Computed values

HSE run on TiTa3 (P4/mmm), neutral titanium-site vacancy, 32-atom cell, Ti-rich growth conditions (remark: doubtful: it includes the strain energy of another functional's geometry) finished: formation energy E_f = 1.86 eV